Simulation summary

| Formula | Symmetry | Case | Theory | Remark | Harmonic mean of the directional hole effective masses [mₑ] |
|---|---|---|---|---|---|
| CsF₆In₂K | R3 | +2.4% biaxial strain parallel to (10-10), zero out-of-plane strain | DFT (LDA) | doubtful | 1.671 |